First-principles data

HSE06 run on CsAg2TcCl8 (P-1, no. 2) finished: calculated energy band gap = 0.6 eV